Ta₃CuSr₄O₁₂ (P2₁/c)
functional: r2SCAN
ρ_calc: 7.31 g/cc
signed distance to the hull of all other phases (positive above): 85 meV atom⁻¹
cohesive energy of the solid: 6.48 eV/atom

Ac₃CsSbAsTe₂ (P2/m)
functional: r2SCAN+rVV10
incompressibility: 38 GPa

Zn₅CdCu₁₂Ge₅PoSe₂₄ (C2)
functional: HSE06
heat of formation: -0.5 eV/atom

HfGaLaCaO₆ (Pc), neutral oxygen vacancy defect (Vac_O), O-rich
functional: r2SCAN
defect formation enthalpy ΔHf: 6.2 eV